Computed values

Calculations on LaZnNS (R3m, #160) with DFT-HSE06 yield a calculated band gap of 3.00 eV.

With r2SCAN+rVV10, we obtain for RbTlSe2 (I4/mcm, #140) an energy given off on taking up O2 of 3.14 eV per molecule and a mass that the first step takes up as O2 of 5.4 %.